Calculated properties

compound & symmetry & case & functional & result \\
\hline
Cs2MoCl6 & Fm-3m & - & MACE-MPA-0 (machine-learned potential) & shear modulus (Hill average) 3.41 GPa; Young's modulus (Hill average) 8.52 GPa; elastic constant C11 10.99 GPa; elastic constant C12 2.99 GPa; elastic constant C44 3.06 GPa; Poisson's ratio (Hill average) 0.249 \\
Ir1 Nb1 Pt1 Ta5 & Pmm2, no. 25 & biaxially strained by +2% in the (100) plane & DFT (PBE) & volume 17.9 Å³/atom \\
V4GeSi7 & C2 & - & DFT (PBEsol) & mean distance from the V site to its 10 nearest neighbours 2.580 Å \\
Al3 As2 Ga3 P4 & Pmm2, no. 25 & +1% strain applied along the [010] axis & HSE06@PBE & calculated band gap 2.06 eV \\
SbGaNP & Pm & +1.5% uniaxial strain along [001] & DFT (PBEsol) & volume 18.6 Å³/atom \\
LaNi4B4 & P42/n & - & DFT (PBE) & largest spin moment on one atom 0.000 μB \\
Bi2 Ga1 O6 Sc1 & R-3, no. 148 & - & MACE-MPA-0 (machine-learned potential) & bulk modulus 96 GPa \\
Ba1 La1 O6 Sn2 & R32, no. 155 & at 6 GPa & CHGNet 0.3.0 (machine-learned potential) & volume 14.1 Å³/atom \\